Calculated properties

Sn-site Ga next to Sn-site Nb in rutile SnO2 (charge +1, spin 1/2, about Cs symmetry, nucleus: Sn with 6 O at 2.05 to 2.09 Å, 4.72 Å from the atom with the most spin, mean of 2 alike) was studied in DD-PBE0 on HSE06 geometries (remark: the isotropic part lacks core polarization), where its isotropic ¹¹⁹Sn hyperfine coupling constant A_iso equals 19.3 MHz and its A_dip(¹¹⁹Sn) (A∥ = A_iso + 2A_dip) equals -1.11 MHz.